First-principles data

21R-silicon carbide, +2% biaxial strain in the (0001) plane, other dimensions held by GFN1-xTB (tight binding) -> direction-averaged hole mass m$_{h}$ (harmonic mean) 0.735 mₑ, strain energy E$_{s}$ 14.12 meV per atom, ⟨σ$_{∥}$⟩ (tension positive) 9.606 GPa; vs observed: unstrained SiC (alpha, wurtzite, P63mc): hole mass = 1 m_e (300 K)
AgVO3 (Fd-3m) by PBE -> direction-averaged hole mass m$_{h}$ (harmonic mean) 0.777 mₑ
CdMgSSe (P3m1, #156), +1.5% biaxial strain in the (11-20) plane by PBE -> direction-averaged hole mass m$_{h}$ (harmonic mean) 0.423 mₑ, strain energy E$_{s}$ 2.499 meV per atom, ⟨σ$_{∥}$⟩ (tension positive) 1.113 GPa
Mo2SSe3 (P-6m2), -1.5% biaxial strain in the (0001) plane by MS2 -> direction-averaged hole mass m$_{h}$ (harmonic mean) 1.342 mₑ